DFT results

Calculations on Ca₂PdH₄ in I4/mmm with vdW-DF-cx yield a bulk modulus of 52 GPa.

With B3PW91, we obtain for HfZrS₄ in P3̄m1 a computed band gap of 2.06 eV.